When Cu$_{3}$FeRh$_{4}$O$_{9}$ (No. 187) is calculated with r²SCAN+U, the calculated band gap is 0.64 eV. We ran r2SCAN on Sc$_{4}$MgMn(111) (No. 216) and found that its surface energy is 1.03 J/m2. We ran r²SCAN+U on Ni3GeO5 (R-3m) (remark: the magnetic order is undecided) and found that its magnetic moment is 0.06 μB/atom. When SrGe$_{2}$O$_{5}$ (No. 19) is calculated with r²SCAN+U, the formation energy is -2.35 eV/atom. When CoPd2H2 (R-3m) is calculated with r2SCAN, the bulk modulus is 155 GPa. When MgZrSnO4 (I4/mmm) is calculated with r²SCAN+rVV10, the magnetic moment is 0.00 μB/atom. We ran r²SCAN+U on NaCoTaO$_{4}$ (No. 14) and found that its largest atomic moment is 2.60 μB, its magnetisation is 0.00 T and its lead of parallel spins over the best other order is -1 meV per magnetic atom. We ran HSE06 on Li$_{14}$MgF$_{16}$ (No. 139) and found that its calculated band gap is 11.05 eV. When orthorhombic Bi$_{2}$Se$_{3}$ is calculated with G0W0@r²SCAN (with r²SCAN's spin-orbit coupling added), the calculated least direct gap by G0W0 with spin-orbit coupling is 1.08 eV and the calculated excess of the least direct gap over the band gap by G0W0 with spin-orbit coupling is 0.00 eV. When alpha-Na$_{3}$SbS$_{4}$ is calculated with r²SCANh, the width of the voltage window against Na is 0.36 V. We ran PBEsol on LaYCo$_{2}$Ru$_{2}$ (No. 115) and found that its density is 9.17 g/cm³, its energy above competing phases is 73 meV/atom and its states at Fermi level is 1.14 per eV per atom. When Mn$_{5}$SiO$_{12}$(11-1) (No. 2) is calculated with r²SCAN+U, the surface energy is 1.12 J/m2.